DFT results

the gas-phase dissociative ionization e⁻ + BH2(NMe2) → BH2⁺ + NMe2 + 2 e⁻ was studied in r2SCAN-D4//ωB97X-D3(BJ) (remark: not checked against measurements), where its thermochemical onset at 0 K equals 13.87 eV.
dissociative ionization of gaseous Sb(NH2)2 by electron impact to give Sb(NH2) + NH2⁺ + 2 e⁻ was studied in CCSD(T)//ωB97X-D3(BJ) (remark: not checked against measurements; a ground state's spin is unsure), where its thermochemical onset at 0 K equals 13.71 eV.
Within PBE0-D3(BJ)//ωB97X-D3(BJ), free-electron attachment to vapor-phase HfF4(OH2) releasing one fluorine atom and leaving HfF3(OH2)⁻ as a loosely bound adduct of its fragments (remark: not checked against measurements) is found to have a thermochemical onset at 0 K of 6.00 eV.
the gas-phase dissociative electron attachment e⁻ + B(CH2SiMe3)Cl2 → BCl2 + CH2SiMe3⁻ was studied in B2GP-PLYP-D3(BJ)//ωB97X-D3(BJ) (remark: not checked against measurements), where its thermochemical onset at 0 K equals 3.81 eV.